O vacancy near the interface of orthorhombic HfO2(100) on amorphous SiO2, 1.8 Å into the orthorhombic HfO2 from interface 1, at a site bonded to 3 Hf | TASK (remark: one site in one model; a metastable level in HSE06; the defect moves or rebonds away from this site; the same calculation in HSE06 missed its lab check) | CTL (+2/+1) relative to the o-HfO2 VBM 5.52 eV | CTL (+2/-2) relative to the o-HfO2 VBM 4.55 eV